Computed values

ZnHgSiTe4 in I-4 by HSE06 with spin-orbit coupling → excess of the least direct gap over the band gap by HSE06 with spin-orbit coupling 0.00 eV, narrowing of HSE06's band gap by spin-orbit coupling 0.29 eV